DFT results

tetragonal SrPtZn [No. 129], (100) slab, thickness t = 10.8 Å by r2SCAN+SOC => N(E) within ~0.2 eV of EF 0.353 states/eV per atom
tetragonal RuRh3 [No. 139], (100) slab, thickness t = 7.5 Å by PBEsol => N(E) within ~0.2 eV of EF 1.685 states/eV per atom